{"compound": "InGaZnO4 (amorphous, low density, 5.24 g/cm³)", "system": "Zn atom (bonded to 4 O; 2.76 Å from the defect) at an O vacancy (charge 0; the missing O was bonded to 3 In and 1 Zn; nearest metals In at 1.5 Å, In at 2.0 Å, Zn at 2.8 Å, In at 2.8 Å and In at 3.3 Å)", "method": "LAK on r2SCAN geometries", "remark": "such values missed their lab check; a learned potential made the glass", "C_Q(⁶⁷Zn) [MHz]": 27.7}